First-principles data

crystal  symmetry  case  functional  electron effective mass [m_e]
RbLiTa$_{2}$O$_{6}$  Pmm2, no. 25  +2% axial strain along [100] at fixed cross-section  SCAN  0.51